Computed values

compound, space group, functional, remark, formation energy [eV atom⁻¹]
H2TeNF5, P21, rev-vdW-DF2, -, -1.41
CaAuBi, P63/mmc, RPA@r2SCAN, -, -0.65
CsScHgF6, P312, HSE06, doubtful: it includes the strain energy of another functional's geometry, -3.02
Ru2BC3, Fmm2, LDA, doubtful: it includes the strain energy of another functional's geometry, 0.40
MgZn6S6Se, R3m, r2SCAN, -, -1.05
Pd2Ga3, P63/mmc, PET-OMat-S (machine-learned potential), -, -0.43
Mn2RuGa3, P4/mmm, PET-OMat-S (machine-learned potential), doubtful: it relaxed to a cell whose proportions differ from the given one's by over 8%, -0.15
ordered Hf1.5Zr2.5Zn, Amm2, PBEsol, -, -0.09
LaTaP2, R-3m, r2SCAN, -, -1.20
Ag2Zn3Tl3, R32, PET-OMat-S (machine-learned potential), -, 0.15
TaMo2, P63/mmc, AM05, doubtful: it includes the strain energy of another functional's geometry, 0.09
Mg5Pd4Fe, P4/mmm, MACE-MPA-0 (machine-learned potential), doubtful: it relaxed to a cell whose proportions differ from the given one's by over 8%, -0.51